First-principles data

At the PBEsol on r²SCAN+rVV10 geometries level, a free-standing (011) film of 8 cation layers cut from polar orthorhombic (Pca21) Hf0.5Zr0.5O2 (polar axis c, Hf and Zr in alternate planes, with 1 HF taken up on each face per 37 Å² cell) (remark: not checked against measurements; it may have no barrier to the lower form; sensitive to the arrangement of H; only metastable) shows an E_vac at the face with positive polarisation charge referenced to E_vac at the face with negative polarisation charge of -1.76 eV.
At the TASK level, interstitial oxygen near the interface between amorphous HfO₂ and the underlying amorphous In₃GaZn₂O₈ (1.8 Å into the amorphous In3GaZn2O8 from interface 1, bonded to 1 Hf + 1 In + 1 O at charge +2, bonded to 2 Hf + 1 Zn at charge -2) (remark: one site in one model; one charge is only metastable; its depth differs with its charge; the same calculation in HSE06 missed its lab check) shows a (+2/+1) charge transition level above the VBM of amorphous In₃GaZn₂O₈ of -1.66 eV.